First-principles data

A 2D slab of HfZrSe₄ (-3% uniaxial strain along a shortest lattice vector) was studied in PBE (remark: doubtful: the gap is so narrow that the bands may be crossed or inverted), where its computed band gap equals 0.12 eV. Within HSE03, trigonal CdSnPbCl₆ in No. 149 is found to have a computed band gap of 2.44 eV. rhombohedral In₃AlO₆ in No. 146 was studied in HSE06@PBE, where its computed band gap equals 3.33 eV. A 2D slab of GeSb₂Te₄ was studied in WC, where its computed band gap equals 0.74 eV. Within HSE06, CuAu-ordered GaAlN2 in P-4m2 (+1.5% biaxial strain in the (110) plane) is found to have a computed band gap of 3.98 eV. hexagonal NaNbS₂ in No. 194 was studied in GW (G₀W₀@PBEsol), where its computed band gap equals 0.96 eV. Within HSE06@PBE, tetragonal BaCdPF in No. 129 (+1.5% biaxial strain in the (001) plane) is found to have a computed band gap of 1.74 eV. orthorhombic IrCoAl₄ in No. 65 was studied in r2SCAN, where its computed band gap equals 0.00 eV. Within TPSS, B20 MnSi in P213 (+1% biaxial strain in the (001) plane) is found to have a computed band gap of 0.00 eV. As measured, unstrained MnSi (P213) has a band gap of 0 eV (a metal, no gap). trigonal Mg₃Zn₃S₅Se in No. 156 (-2.25% uniaxial strain along [11-20]) was studied in HSE06@PBE, where its computed band gap equals 2.78 eV. wurtzite MgO in P63mc (on the lattice of ZnO) was studied in PBE, where its computed band gap equals 3.50 eV. In experiments on unstrained MgO (rock-salt, Fm-3m), the band gap is 8.0 eV (approximate value). orthorhombic FeCo₂Sn₃ in No. 65 was studied in AM05, where its computed band gap equals 0.00 eV. Within revPBE, hexagonal TiRh in No. 187 (on the lattice of TiCo) is found to have a computed band gap of 0.00 eV. As measured, unstrained TiRh (phase not stated) has a band gap of 0 eV (a metal, no gap). rhombohedral ScZnAlO₄ in No. 160 (-3.6% biaxial strain in the (0001) plane, other dimensions held) was studied in PBEsol, where its computed band gap equals 3.41 eV. Sr2Pd5Cd5 in P-6m2 (-1.2% biaxial strain in the (0001) plane) was studied in rSCAN, where its computed band gap equals 0.00 eV. Within HSE06@PBE, monoclinic As₂S₃ in No. 12 is found to have a computed band gap of 1.38 eV. When As2S3 (amorphous) is measured, the optical gap is 2.41 eV (295 K, Tauc plot).